Computed values

formula  space group  system  theory  isomer shift against a source of ¹⁸⁹Ir (Os) [mm/s]
rhombohedral Ba4CoOs2O12  R-3m  Os-189 Moessbauer spectrometry  r2SCAN  -1.71
YbOsF6  Fm-3m  189Os Mössbauer spectrum  r2SCAN  2.55
KOsONBr5  P-1  189Os Mössbauer spectrum  r2SCAN+rVV10  0.24
tetragonal Tm5Os4Ge10  P4/mbm  Os-189 Moessbauer spectrometry  r2SCAN  0.18
orthorhombic LuOsB4  Pbam  Os-189 Moessbauer spectrometry  r2SCAN  0.13
monoclinic OsSbSe  P21/c  Os-189 Moessbauer spectrometry  r2SCAN  0.89
cubic Sr2FeOsO6  Fm-3m  Os-189 Moessbauer spectrometry  r2SCAN  -0.20
monoclinic OsOF4  P21/c  Os-189 Moessbauer spectrometry  r2SCAN+rVV10  -0.48
Cs2OsBr2Cl4  I4/mmm  189Os Mössbauer spectrum  r2SCAN+rVV10  0.99
triclinic Li2AgOsCl8  P-1  Os-189 Moessbauer spectrometry  r2SCAN+rVV10  0.48
monoclinic RaSr2OsO6(O2)  P2/m  Os-189 Moessbauer spectrometry  r2SCAN  -2.64
tetragonal Na2MnOsO6  I4/m  Os-189 Moessbauer spectrometry  r2SCAN  -1.68